{"compound": "rhodium titanium selenide RhTi₂Se₄", "space_group": "C2/m, no. 12", "method": "r2SCAN", "average QTAIM atomic volume of Rh [Å³]": 15.8, "average QTAIM atomic volume of Ti [Å³]": 9.9, "average QTAIM atomic volume of Se [Å³]": 24.4}